Computed values

Within harmonic transition-state theory on rev-vdW-DF2, WF* + H* → W* + HF* on tetragonal WSi₂ (112), Si-terminated surface (remark: this method missed its lab check on barriers; a much lower path may exist) is found to have a log10 of the forward rate constant in s⁻¹ (200 °C, per site at unit coverages) of -19.6, a log10 of the forward rate constant in s⁻¹ (300 °C, per site at unit coverages) of -13.9, a log10 of the forward rate constant in s⁻¹ (400 °C, per site at unit coverages) of -9.9 and a log10 of the backward rate constant in s⁻¹ (300 °C, per site at unit coverages) of 7.7.
the elementary step SiHI₂* + * → SiI₂* + H* on Mo(111) was studied in harmonic transition-state theory on RPBE//rev-vdW-DF2 (remark: the path may rise further; only an estimate, as no saddle converged; further bonds break past the saddle), where its log10 of the forward rate constant in s⁻¹ (200 °C) equals 12.1, its log10 of the forward rate constant in s⁻¹ (300 °C) equals 12.1, its log10 of the forward rate constant in s⁻¹ (400 °C) equals 12.1 and its log10 of the backward rate constant in s⁻¹ (300 °C, per site at unit coverages) equals 8.1.
dissociation of adsorbed SiOH into adsorbed OH and an adsorbed Si atom on Si-terminated Mo₅Si₃(110) was studied in harmonic transition-state theory on optB88-vdW//rev-vdW-DF2 (remark: the same calculation in rev-vdW-DF2 missed its lab check on barriers), where its log10 of the forward rate constant in s⁻¹ (200 °C) equals 1.6, its log10 of the forward rate constant in s⁻¹ (300 °C) equals 3.5, its log10 of the forward rate constant in s⁻¹ (400 °C) equals 4.9 and its log10 of the backward rate constant in s⁻¹ (300 °C, per site at unit coverages) equals 7.8.
SiI₃OH* → SiI₃* + OH* on Si-terminated Mo₃Si(110) was studied in harmonic transition-state theory on optB88-vdW//rev-vdW-DF2 (remark: the same calculation in rev-vdW-DF2 missed its lab check on barriers; DFT didn't follow the whole path), where its log10 of the forward rate constant in s⁻¹ (200 °C) equals 1.0, its log10 of the forward rate constant in s⁻¹ (300 °C) equals 3.1, its log10 of the forward rate constant in s⁻¹ (400 °C) equals 4.6, its log10 of the backward rate constant in s⁻¹ (300 °C, per site at unit coverages) equals 2.4 and its log10 of the reaction probability per collision from the gas (300 °C) equals 0.0.